DFT results

amorphous Ga-Zn oxide (Ga:Zn = 2:1), O atom (bonded to 2 Ga and 1 Zn; 3.14 Å from the defect) at an O vacancy holding one H (charge -1; as H on metal; the missing O was bonded to 2 Ga and 1 Zn; nearest metals Ga at 1.6 Å, Zn at 1.8 Å, Ga at 3.1 Å, Zn at 3.4 Å and Ga at 3.5 Å) by r2SCAN (remark: not checked against measurements; a learned potential made the glass; metals trap two of the electrons; without the cell's charged background, about 0.2 eV higher per unit of positive charge; with the core hole its sign may differ) → initial-state O 1s core-level binding energy shift relative to the O average in the defect-free film -0.31 eV, initial-state chemical shift of the O 1s XPS binding energy from the same atom's defect-free value -0.41 eV
amorphous In-Ga-Zn oxide (In:Ga:Zn = 5:1:3), O atom (bonded to 3 In; 3.20 Å from the defect) at interstitial H (charge +1; as a hydroxyl; nearest metals In at 2.6 Å, In at 2.6 Å, In at 2.7 Å, In at 2.7 Å and In at 2.8 Å) by r2SCAN (remark: not checked against measurements; a learned potential made the glass; without the cell's charged background, about 0.2 eV higher per unit of positive charge; with the core hole its sign may differ) → initial-state O 1s core-level binding energy shift relative to the O average in the defect-free film -0.23 eV, initial-state chemical shift of the O 1s XPS binding energy from the same atom's defect-free value 0.12 eV
amorphous In-Ga oxide (In:Ga = 1:2), O atom (bonded to 3 Ga; 2.94 Å from the defect) at an O vacancy (charge +2; the missing O was bonded to 3 Ga; nearest metals Ga at 2.2 Å, Ga at 2.6 Å, Ga at 2.6 Å, Ga at 3.1 Å and Ga at 3.2 Å) by r2SCAN (remark: not checked against measurements; a learned potential made the glass; includes a lasting rearrangement of the glass; without the cell's charged background, about 0.2 eV higher per unit of positive charge; with the core hole its sign may differ) → initial-state O 1s core-level binding energy shift relative to the O average in the defect-free film 0.23 eV, initial-state chemical shift of the O 1s XPS binding energy from the same atom's defect-free value 0.35 eV
amorphous In-Zn oxide (In:Zn = 2:1), O atom (bonded to 3 In and 1 Zn; 3.62 Å from the defect) at interstitial H (charge +1; as a hydroxyl; nearest metals In at 2.6 Å, In at 2.7 Å, In at 2.8 Å, In at 2.9 Å and In at 3.0 Å) by r2SCAN (remark: not checked against measurements; a learned potential made the glass; without the cell's charged background, about 0.2 eV higher per unit of positive charge; with the core hole its sign may differ) → initial-state O 1s core-level binding energy shift relative to the O average in the defect-free film 0.16 eV, initial-state chemical shift of the O 1s XPS binding energy from the same atom's defect-free value 0.06 eV
amorphous oxide of In and Zn in the atomic ratio 5:1, O atom (bonded to 3 In; 2.70 Å from the defect) at interstitial H (charge +1; as a hydroxyl; nearest metals In at 2.6 Å, In at 2.7 Å, In at 2.7 Å, In at 2.8 Å and In at 2.8 Å) by r2SCAN (remark: not checked against measurements; a learned potential made the glass; without the cell's charged background, about 0.2 eV higher per unit of positive charge; with the core hole its sign may differ) → initial-state O 1s core-level binding energy shift relative to the O average in the defect-free film -0.42 eV, initial-state chemical shift of the O 1s XPS binding energy from the same atom's defect-free value 0.07 eV
amorphous oxide of In and Ga in the atomic ratio 1:5, O atom (of a hydroxyl; neighbours Ga at 1.85 Å (which has 4 O), In at 2.12 Å (6 O); H at 1.019 Å; 1.02 Å from the defect) at interstitial H (charge +1; as a hydroxyl; nearest metals Ga at 2.4 Å, Ga at 2.5 Å, In at 2.5 Å, Ga at 2.7 Å and Ga at 3.3 Å) by r2SCAN (remark: not checked against measurements; a learned potential made the glass; without the cell's charged background, about 0.2 eV higher per unit of positive charge; with the core hole its sign may differ) → initial-state O 1s core-level binding energy shift relative to the O average in the defect-free film 0.22 eV, initial-state chemical shift of the O 1s XPS binding energy from the same atom's defect-free value 0.50 eV
amorphous oxide of In and Zn in the atomic ratio 1:2, O atom (bonded to 2 In and 2 Zn; 3.26 Å from the defect) at interstitial H (charge -1; as a hydroxyl; nearest metals Zn at 2.5 Å, Zn at 2.7 Å, In at 2.8 Å, Zn at 2.8 Å and In at 3.1 Å) by r2SCAN (remark: not checked against measurements; a learned potential made the glass; it may ionize in a larger cell; metals trap two of the electrons, and in HSE06 such forms are almost never as stable as charge +1; includes a lasting rearrangement of the glass; without the cell's charged background, about 0.2 eV higher per unit of positive charge; with the core hole its sign may differ) → initial-state O 1s core-level binding energy shift relative to the O average in the defect-free film 0.14 eV, initial-state chemical shift of the O 1s XPS binding energy from the same atom's defect-free value 0.03 eV
amorphous oxide of In and Ga in the atomic ratio 2:1, O atom (bonded to 2 In and 1 Ga; 3.18 Å from the defect) at interstitial H (charge +1; as a hydroxyl; nearest metals Ga at 2.3 Å, In at 2.4 Å, Ga at 2.6 Å, In at 3.0 Å and In at 3.4 Å) by r2SCAN (remark: not checked against measurements; a learned potential made the glass; without the cell's charged background, about 0.2 eV higher per unit of positive charge; with the core hole its sign may differ) → initial-state O 1s core-level binding energy shift relative to the O average in the defect-free film -0.03 eV, initial-state chemical shift of the O 1s XPS binding energy from the same atom's defect-free value -0.07 eV
amorphous oxide of In and Ga in the atomic ratio 1:1, O atom (bonded to 1 In and 2 Ga; 2.92 Å from the defect) at an O vacancy (charge 0; the missing O was bonded to 1 In and 2 Ga; nearest metals Ga at 1.5 Å, Ga at 1.7 Å, In at 2.3 Å, In at 3.5 Å and In at 3.6 Å) by r2SCAN (remark: not checked against measurements; a learned potential made the glass; with the core hole its sign may differ) → initial-state O 1s core-level binding energy shift relative to the O average in the defect-free film -0.64 eV, initial-state chemical shift of the O 1s XPS binding energy from the same atom's defect-free value -0.16 eV
amorphous oxide with a metal composition of In:Ga:Zn = 2:3:1, O atom (bonded to 1 In and 2 Ga; 3.83 Å from the defect) at an O vacancy holding one H (charge +1; as H on metal; the missing O was bonded to 2 In and 2 Ga; nearest metals Ga at 1.9 Å, Ga at 2.2 Å, In at 2.4 Å, In at 2.4 Å and Zn at 3.5 Å) by r2SCAN (remark: not checked against measurements; a learned potential made the glass; without the cell's charged background, about 0.2 eV higher per unit of positive charge; with the core hole its sign may differ) → initial-state O 1s core-level binding energy shift relative to the O average in the defect-free film 0.20 eV, initial-state chemical shift of the O 1s XPS binding energy from the same atom's defect-free value 0.07 eV
amorphous InGaZnO4 of low density (5.24 g/cm³), O atom (bonded to 2 In and 1 Ga; to 3 In and 1 Ga without the defect; 2.87 Å from the defect) at an O vacancy with one H 3.9 Å away (charge -1; as H on metal; the missing O was bonded to 2 In and 1 Ga; the metals nearest to the vacant site are In at 1.6 Å, In at 2.0 Å, In at 2.9 Å, In at 3.5 Å and Ga at 3.5 Å) by r2SCAN (remark: not checked against measurements; a learned potential made the glass; metals trap two of the electrons, and in HSE06 such forms are almost never as stable as charge +1; without the cell's charged background, about 0.2 eV higher per unit of positive charge; with the core hole its sign may differ) → initial-state O 1s core-level binding energy shift relative to the O average in the defect-free film -0.46 eV, initial-state chemical shift of the O 1s XPS binding energy from the same atom's defect-free value -0.77 eV
amorphous oxide of Ga and Zn in the atomic ratio 5:1, O atom (bonded to 3 Ga; 3.83 Å from the defect) at interstitial H (charge +1; as a hydroxyl; nearest metals Ga at 2.4 Å, Zn at 2.6 Å, Ga at 2.6 Å, Zn at 3.1 Å and Ga at 3.1 Å) by r2SCAN (remark: not checked against measurements; a learned potential made the glass; includes a lasting rearrangement of the glass; without the cell's charged background, about 0.2 eV higher per unit of positive charge; with the core hole its sign may differ) → initial-state O 1s core-level binding energy shift relative to the O average in the defect-free film 0.13 eV, initial-state chemical shift of the O 1s XPS binding energy from the same atom's defect-free value 0.12 eV
amorphous oxide with a metal composition of In:Ga:Zn = 1:3:6, O atom (bonded to 2 Ga and 1 Zn; 3.67 Å from the defect) at interstitial H (charge -1; as a hydroxyl; nearest metals Zn at 2.3 Å, Zn at 2.4 Å, Ga at 2.6 Å, Zn at 2.6 Å and In at 3.0 Å) by r2SCAN (remark: not checked against measurements; a learned potential made the glass; metals trap two of the electrons, and in HSE06 such forms are almost never as stable as charge +1; includes a lasting rearrangement of the glass; without the cell's charged background, about 0.2 eV higher per unit of positive charge; with the core hole its sign may differ) → initial-state O 1s core-level binding energy shift relative to the O average in the defect-free film -0.01 eV, initial-state chemical shift of the O 1s XPS binding energy from the same atom's defect-free value 0.10 eV
amorphous oxide of In and Ga in the atomic ratio 3:1, O atom (bonded to 3 In; 3.77 Å from the defect) at an O vacancy (charge 0; the missing O was bonded to 3 In and 1 Ga; nearest metals In at 1.7 Å, In at 2.0 Å, Ga at 2.4 Å, In at 2.7 Å and In at 3.6 Å) by r2SCAN (remark: not checked against measurements; a learned potential made the glass; with the core hole its sign may differ) → initial-state O 1s core-level binding energy shift relative to the O average in the defect-free film -0.10 eV, initial-state chemical shift of the O 1s XPS binding energy from the same atom's defect-free value 0.00 eV
amorphous oxide with a metal composition of In:Ga:Zn = 4:1:1, O atom (bonded to 2 In, 1 Ga and 1 Zn; 3.89 Å from the defect) at an O vacancy (charge +2; the missing O was bonded to 2 In, 1 Ga and 1 Zn; nearest metals Zn at 2.2 Å, Ga at 2.3 Å, In at 2.5 Å, In at 2.5 Å and Ga at 3.2 Å) by r2SCAN (remark: not checked against measurements; a learned potential made the glass; includes a lasting rearrangement of the glass; without the cell's charged background, about 0.2 eV higher per unit of positive charge; with the core hole its sign may differ) → initial-state O 1s core-level binding energy shift relative to the O average in the defect-free film 0.57 eV, initial-state chemical shift of the O 1s XPS binding energy from the same atom's defect-free value -0.07 eV
amorphous oxide with a metal composition of In:Ga:Zn = 2:1:3, O atom (bonded to 2 Ga and 1 Zn; 3.94 Å from the defect) at an O vacancy holding one H (charge -1; as H on metal; the missing O was bonded to 1 Ga and 3 Zn; nearest metals Ga at 1.8 Å, Zn at 1.9 Å, Zn at 2.5 Å, Zn at 2.9 Å and Zn at 3.3 Å) by r2SCAN (remark: not checked against measurements; a learned potential made the glass; it may ionize in a larger cell; metals trap two of the electrons, and in HSE06 such forms are almost never as stable as charge +1; without the cell's charged background, about 0.2 eV higher per unit of positive charge; with the core hole its sign may differ) → initial-state O 1s core-level binding energy shift relative to the O average in the defect-free film 0.33 eV, initial-state chemical shift of the O 1s XPS binding energy from the same atom's defect-free value 0.00 eV
amorphous oxide of In and Zn in the atomic ratio 1:5, O atom (bonded to 4 Zn; 3.46 Å from the defect) at an O vacancy holding two H (charge +2; as one H on metal and a hydroxyl; the missing O was bonded to 4 Zn; nearest metals Zn at 1.7 Å, Zn at 2.0 Å, Zn at 2.2 Å, Zn at 2.6 Å and In at 3.1 Å) by r2SCAN (remark: not checked against measurements; a learned potential made the glass; includes a lasting rearrangement of the glass; without the cell's charged background, about 0.2 eV higher per unit of positive charge; with the core hole its sign may differ) → initial-state O 1s core-level binding energy shift relative to the O average in the defect-free film 0.33 eV, initial-state chemical shift of the O 1s XPS binding energy from the same atom's defect-free value -0.01 eV
amorphous oxide with a metal composition of In:Ga:Zn = 1:1:2, O atom (bonded to 1 Ga and 2 Zn; to 2 Ga and 1 Zn without the defect; 3.38 Å from the defect) at interstitial H (charge -1; as H on metal; nearest metals Ga at 1.6 Å, In at 2.2 Å, Zn at 2.6 Å, Zn at 2.7 Å and Ga at 3.6 Å) by r2SCAN (remark: not checked against measurements; a learned potential made the glass; usually not the lowest form at this charge; includes a lasting rearrangement of the glass; without the cell's charged background, about 0.2 eV higher per unit of positive charge; with the core hole its sign may differ) → initial-state O 1s core-level binding energy shift relative to the O average in the defect-free film -0.28 eV, initial-state chemical shift of the O 1s XPS binding energy from the same atom's defect-free value -0.54 eV
amorphous oxide of Ga and Zn in the atomic ratio 1:1, O atom (bonded to 2 Ga and 2 Zn; to 2 Ga and 1 Zn without the defect; 3.75 Å from the defect) at interstitial H (charge -1; as H on metal; nearest metals Ga at 1.5 Å, Zn at 2.1 Å, Ga at 2.7 Å, Zn at 2.9 Å and Ga at 3.1 Å) by r2SCAN (remark: not checked against measurements; a learned potential made the glass; usually not the lowest form at this charge; includes a lasting rearrangement of the glass; without the cell's charged background, about 0.2 eV higher per unit of positive charge; with the core hole its sign may differ) → initial-state O 1s core-level binding energy shift relative to the O average in the defect-free film 0.58 eV, initial-state chemical shift of the O 1s XPS binding energy from the same atom's defect-free value 0.48 eV
amorphous-phase In$_2$O$_3$, O atom (bonded to 3 In; 3.02 Å from the defect) at interstitial H (charge -1; as a hydroxyl; nearest metals In at 2.3 Å, In at 2.7 Å, In at 2.7 Å, In at 2.8 Å and In at 3.1 Å) by r2SCAN (remark: not checked against measurements; a learned potential made the glass; it may ionize in a larger cell; metals trap two of the electrons, and in HSE06 such forms are almost never as stable as charge +1; includes a lasting rearrangement of the glass; without the cell's charged background, about 0.2 eV higher per unit of positive charge; with the core hole its sign may differ) → initial-state O 1s core-level binding energy shift relative to the O average in the defect-free film -0.18 eV, initial-state chemical shift of the O 1s XPS binding energy from the same atom's defect-free value 0.04 eV
amorphous oxide with a metal composition of In:Ga:Zn = 1:2:1, O atom (bonded to 2 In and 1 Ga; 2.83 Å from the defect) at an O vacancy holding one H (charge +1; as H on metal; the missing O was bonded to 1 In and 2 Ga; nearest metals Ga at 1.8 Å, Ga at 2.2 Å, In at 3.3 Å, In at 3.4 Å and Ga at 3.5 Å) by r2SCAN (remark: not checked against measurements; a learned potential made the glass; without the cell's charged background, about 0.2 eV higher per unit of positive charge; with the core hole its sign may differ) → initial-state O 1s core-level binding energy shift relative to the O average in the defect-free film 0.02 eV, initial-state chemical shift of the O 1s XPS binding energy from the same atom's defect-free value 0.25 eV
amorphous In-Ga-Zn oxide (In:Ga:Zn = 3:1:2), O atom (bonded to 2 In and 1 Ga; 3.33 Å from the defect) at an O vacancy with one H 2.8 Å away (charge -1; as H on metal; the missing O was bonded to 1 In, 1 Ga and 2 Zn; the metals nearest to the vacant site are Ga at 1.5 Å, In at 1.8 Å, Zn at 2.7 Å, Zn at 2.9 Å and Zn at 3.0 Å) by r2SCAN (remark: not checked against measurements; a learned potential made the glass; it may ionize in a larger cell; metals trap two of the electrons, and in HSE06 such forms are almost never as stable as charge +1; without the cell's charged background, about 0.2 eV higher per unit of positive charge; with the core hole its sign may differ) → initial-state O 1s core-level binding energy shift relative to the O average in the defect-free film -0.79 eV, initial-state chemical shift of the O 1s XPS binding energy from the same atom's defect-free value -0.50 eV
amorphous Ga-Zn oxide (Ga:Zn = 1:5), O atom (bonded to 4 Zn; 3.26 Å from the defect) at an O vacancy holding two H (charge +2; as one H on metal and a hydroxyl; the missing O was bonded to 4 Zn; nearest metals Zn at 1.9 Å, Zn at 2.0 Å, Zn at 2.4 Å, Zn at 2.7 Å and Zn at 3.5 Å) by r2SCAN (remark: not checked against measurements; a learned potential made the glass; without the cell's charged background, about 0.2 eV higher per unit of positive charge; with the core hole its sign may differ) → initial-state O 1s core-level binding energy shift relative to the O average in the defect-free film 0.11 eV, initial-state chemical shift of the O 1s XPS binding energy from the same atom's defect-free value 0.06 eV
amorphous oxide with a metal composition of In:Ga:Zn = 3:1:1, O atom (bonded to 4 In; 3.22 Å from the defect) at interstitial H (charge -1; as a hydroxyl; nearest metals Zn at 2.5 Å, Ga at 2.7 Å, In at 2.7 Å, Zn at 2.7 Å and In at 2.9 Å) by r2SCAN (remark: not checked against measurements; a learned potential made the glass; it may ionize in a larger cell; metals trap two of the electrons, and in HSE06 such forms are almost never as stable as charge +1; without the cell's charged background, about 0.2 eV higher per unit of positive charge; with the core hole its sign may differ) → initial-state O 1s core-level binding energy shift relative to the O average in the defect-free film -0.17 eV, initial-state chemical shift of the O 1s XPS binding energy from the same atom's defect-free value -0.29 eV
amorphous oxide with a metal composition of In:Ga:Zn = 1:4:1, O atom (bonded to 2 Ga and 1 Zn; 2.80 Å from the defect) at an O vacancy (charge +2; the missing O was bonded to 2 Ga and 1 Zn; nearest metals Zn at 2.0 Å, Ga at 2.4 Å, Ga at 3.0 Å, Zn at 3.5 Å and In at 3.6 Å) by r2SCAN (remark: not checked against measurements; a learned potential made the glass; without the cell's charged background, about 0.2 eV higher per unit of positive charge; with the core hole its sign may differ) → initial-state O 1s core-level binding energy shift relative to the O average in the defect-free film 0.14 eV, initial-state chemical shift of the O 1s XPS binding energy from the same atom's defect-free value 0.13 eV
amorphous In-Zn oxide (In:Zn = 1:3), O atom (bonded to 4 Zn; 3.00 Å from the defect) at interstitial H (charge +1; as a hydroxyl; nearest metals Zn at 2.2 Å, Zn at 2.3 Å, Zn at 2.5 Å, Zn at 2.7 Å and Zn at 2.7 Å) by r2SCAN (remark: not checked against measurements; a learned potential made the glass; without the cell's charged background, about 0.2 eV higher per unit of positive charge; with the core hole its sign may differ) → initial-state O 1s core-level binding energy shift relative to the O average in the defect-free film 0.00 eV, initial-state chemical shift of the O 1s XPS binding energy from the same atom's defect-free value 0.08 eV
amorphous oxide of Ga and Zn in the atomic ratio 1:2, O atom (bonded to 1 Ga and 2 Zn; 3.13 Å from the defect) at an O vacancy holding two H (charge 0; as two H on metals; the missing O was bonded to 1 Ga and 3 Zn; nearest metals Ga at 1.7 Å, Zn at 2.2 Å, Zn at 2.4 Å, Zn at 2.5 Å and Zn at 3.3 Å) by r2SCAN (remark: not checked against measurements; a learned potential made the glass; includes a lasting rearrangement of the glass; with the core hole its sign may differ) → initial-state O 1s core-level binding energy shift relative to the O average in the defect-free film 0.00 eV, initial-state chemical shift of the O 1s XPS binding energy from the same atom's defect-free value 0.08 eV
amorphous oxide with a metal composition of In:Ga:Zn = 5:1:6, O atom (bonded to 1 Ga and 2 Zn; 2.92 Å from the defect) at an O vacancy holding one H (charge +1; as H on metal; the missing O was bonded to 3 In and 1 Ga; nearest metals Ga at 1.7 Å, In at 2.4 Å, In at 2.4 Å, In at 2.8 Å and Zn at 3.5 Å) by r2SCAN (remark: not checked against measurements; a learned potential made the glass; without the cell's charged background, about 0.2 eV higher per unit of positive charge; with the core hole its sign may differ) → initial-state O 1s core-level binding energy shift relative to the O average in the defect-free film -0.01 eV, initial-state chemical shift of the O 1s XPS binding energy from the same atom's defect-free value -0.02 eV
amorphous oxide with a metal composition of In:Ga:Zn = 2:1:2, O atom (bonded to 2 In, 1 Ga and 1 Zn; to 1 In, 1 Ga and 1 Zn without the defect; 2.66 Å from the defect) at an O vacancy holding one H (charge -1; as H on metal; the missing O was bonded to 2 In and 1 Ga; nearest metals Ga at 1.6 Å, In at 1.6 Å, In at 2.8 Å, Ga at 3.2 Å and Zn at 3.5 Å) by r2SCAN (remark: not checked against measurements; a learned potential made the glass; it may ionize in a larger cell; metals trap two of the electrons, and in HSE06 such forms are almost never as stable as charge +1; without the cell's charged background, about 0.2 eV higher per unit of positive charge; with the core hole its sign may differ) → initial-state O 1s core-level binding energy shift relative to the O average in the defect-free film 0.07 eV, initial-state chemical shift of the O 1s XPS binding energy from the same atom's defect-free value 0.44 eV
amorphous oxide with a metal composition of In:Ga:Zn = 4:2:3, O atom (bonded to 1 In, 1 Ga and 1 Zn; 2.76 Å from the defect) at an O vacancy holding two H (charge 0; as two H on metals; the missing O was bonded to 1 In, 1 Ga and 2 Zn; nearest metals Ga at 1.6 Å, Zn at 1.9 Å, In at 2.5 Å, Zn at 2.7 Å and Zn at 3.4 Å) by r2SCAN (remark: not checked against measurements; a learned potential made the glass; with the core hole its sign may differ) → initial-state O 1s core-level binding energy shift relative to the O average in the defect-free film 0.22 eV, initial-state chemical shift of the O 1s XPS binding energy from the same atom's defect-free value -0.05 eV
amorphous oxide with a metal composition of In:Ga:Zn = 1:3:2, O atom (bonded to 2 In, 1 Ga and 1 Zn; 2.79 Å from the defect) at an O vacancy holding one H (charge +1; as H on metal; the missing O was bonded to 2 In, 1 Ga and 1 Zn; nearest metals In at 2.0 Å, Zn at 2.1 Å, In at 2.4 Å, Ga at 3.0 Å and Ga at 3.3 Å) by r2SCAN (remark: not checked against measurements; a learned potential made the glass; without the cell's charged background, about 0.2 eV higher per unit of positive charge; with the core hole its sign may differ) → initial-state O 1s core-level binding energy shift relative to the O average in the defect-free film 0.25 eV, initial-state chemical shift of the O 1s XPS binding energy from the same atom's defect-free value 0.48 eV
amorphous-phase Ga$_2$O$_3$, O atom (bonded to 3 Ga; 3.42 Å from the defect) at interstitial H (charge +1; as a hydroxyl; nearest metals Ga at 2.5 Å, Ga at 2.5 Å, Ga at 2.6 Å, Ga at 2.8 Å and Ga at 2.8 Å) by r2SCAN (remark: not checked against measurements; a learned potential made the glass; without the cell's charged background, about 0.2 eV higher per unit of positive charge; with the core hole its sign may differ) → initial-state O 1s core-level binding energy shift relative to the O average in the defect-free film -0.08 eV, initial-state chemical shift of the O 1s XPS binding energy from the same atom's defect-free value -0.12 eV